First-principles data

Mg₅ZnO₆ (C2/m, #12), Oᵢ by r2SCAN with HSE06 band edges (remark: further charges may be stable) -> number of unpaired electrons in the +1 charge state 1, number of unpaired electrons in the 0 charge state 0.00, number of unpaired electrons in the -2 charge state 0.00
Ti6AuGa (Pm-3), (110) surface, ending in 2 Ti over 2 Ti and AuGa by r²SCAN -> electron work function 3.92 eV